Calculated properties

## C40H34N4 (P-1)
r2SCAN+rVV10 results
carbon 2p occupation number per atom: 2.8
occupied C 2p band centre relative to the VBM: -5.16 eV
hydrogen 1s occupation number per atom: 0.7
occupied H 1s band centre relative to the VBM: -6.24 eV
nitrogen 2p occupation number per atom: 3.6
occupied N 2p band centre relative to the VBM: -5.03 eV

## Rb2AgTaSe4 (Fddd)
r2SCAN+rVV10 results
principal component of the electric field gradient at the rubidium site: 1.41 ×10²¹ V/m²
asymmetry parameter of the electric field gradient at Rb: 0.10
modulus of the rubidium nuclear quadrupole coupling e²Qq/h: 4.55 MHz
highest-frequency Rb NQR line: 2.28 MHz
principal component of the electric field gradient at the silver site: -4.61 ×10²¹ V/m²
asymmetry parameter of the electric field gradient at Ag: 0.21

## potassium protactinium uranium oxide K3PaU2O9 (P-3m1)
r²SCAN results
maximum integrated spin magnetization within an atomic sphere: 0.91 Bohr magnetons

## rubidium manganese gold telluride RbMnAuTe2 (Cmme)
r2SCAN+rVV10 results
ΔHf: -0.7 eV/atom